1. SnCs2Cl3I3 in Fmm2: LDA (remark: doubtful: it includes the strain energy of another functional's geometry) formation enthalpy -1.43 eV atom⁻¹
2. GeSi5 in P21/m: PET-MAD-S 1.6 (machine-learned potential) formation enthalpy 0.00 eV atom⁻¹
3. ordered Si0.5Ge0.5C in P-4m2: r2SCAN formation enthalpy -0.01 eV atom⁻¹
4. In8Ag3Ni in P422: SevenNet-0 (machine-learned potential) formation enthalpy -0.05 eV atom⁻¹
5. Ga5InAs3Sb3 in Cm: SevenNet-l3i5 (machine-learned potential) formation enthalpy -0.22 eV atom⁻¹
6. Li5Sn2 in R-3m: PET-OMAD-S (machine-learned potential) formation enthalpy -0.43 eV atom⁻¹; vs lab value: formation enthalpy -282 kJ/mol (δ)
7. molybdenum(IV) selenide in P21/m, isolated sheet, 1-layer slab: vdW-DF (remark: doubtful: it includes the strain energy of another functional's geometry) formation enthalpy -0.41 eV atom⁻¹
8. ordered Ta0.6Nb0.4 in C2/m: MACE-MPA-0 (machine-learned potential) formation enthalpy -0.01 eV atom⁻¹
9. Sn4HfGe3N8 in Pm: PET-OMat-S (machine-learned potential) formation enthalpy -0.15 eV atom⁻¹
10. ordered Hf2AsO2Br0.5Cl0.5 in P1: PBE formation enthalpy -2.18 eV atom⁻¹
11. CrSeTe in P3m1: PET-OMat-S (machine-learned potential) (remark: doubtful: it includes the strain energy of another functional's geometry) formation enthalpy -0.33 eV atom⁻¹
12. ordered In0.4Ga0.4Al0.2P0.2As0.8 in Cm: LDA (remark: doubtful: it includes the strain energy of another functional's geometry) formation enthalpy -0.30 eV atom⁻¹
13. ordered MnPS1.5Te1.5 in Cm: PBE (remark: doubtful: it includes the strain energy of another functional's geometry) formation enthalpy -0.25 eV atom⁻¹
14. In3Sb3SeTe5S3 in Cm: PBE (remark: doubtful: it includes the strain energy of another functional's geometry) formation enthalpy -0.24 eV atom⁻¹
15. BiMnSbTe4 in R3m, isolated sheet, 1-layer slab: PBE+D3(BJ) formation enthalpy -0.11 eV atom⁻¹
16. Al2NiPt in Pmn21: PET-OMat-S (machine-learned potential) formation enthalpy -0.76 eV atom⁻¹
17. Zn2CdO3 in P3m1: PBE formation enthalpy -1.25 eV atom⁻¹
18. KTiSn2O6 in Amm2: r2SCAN (remark: doubtful: it includes the strain energy of another functional's geometry) formation enthalpy -1.99 eV atom⁻¹
19. ordered Ta0.75Nb0.25S2 in P-3m1, isolated sheet, 1-layer slab: PET-OMAD-S (machine-learned potential) (remark: doubtful: it includes the strain energy of another functional's geometry) formation enthalpy -1.08 eV atom⁻¹
20. Sc3S2N in Immm: MACE-MPA-0 (machine-learned potential) formation enthalpy -1.83 eV atom⁻¹
21. ZrGeSi4N8 in Pm: PET-OMAD-S (machine-learned potential) formation enthalpy -0.98 eV atom⁻¹
22. Al8Co2PtNi in P422: MACE-MPA-0 (machine-learned potential) formation enthalpy -0.51 eV atom⁻¹
23. VCrB4 in Immm: optB86b-vdW (remark: doubtful: it includes the strain energy of another functional's geometry) formation enthalpy -0.54 eV atom⁻¹
24. Ni5Fe3 in Amm2: PBEsol formation enthalpy 0.00 eV atom⁻¹
25. NiCu5O8 in R-3m: PBEsol (remark: doubtful) formation enthalpy -0.62 eV atom⁻¹
26. GeSb2Se2Te2 in R3m: MS2 (remark: doubtful: it includes the strain energy of another functional's geometry) formation enthalpy -0.13 eV atom⁻¹
27. In2GaAsP2 in Cc: PBEsol formation enthalpy -0.25 eV atom⁻¹
28. NbTiSr2O6 in P4/mmm: PBEsol formation enthalpy -3.34 eV atom⁻¹
29. Ga6N5P in Cm: PET-OMat-S (machine-learned potential) formation enthalpy -0.37 eV atom⁻¹
30. PtTiSi2 in Pmn21: WC (remark: doubtful: it includes the strain energy of another functional's geometry) formation enthalpy -0.66 eV atom⁻¹
31. Ir3PtGe2Si2 in Pm: SCAN (remark: doubtful: it includes the strain energy of another functional's geometry) formation enthalpy -0.62 eV atom⁻¹
32. BaAu2PbO4 in C2/m: revPBE (remark: doubtful: it includes the strain energy of another functional's geometry) formation enthalpy -0.96 eV atom⁻¹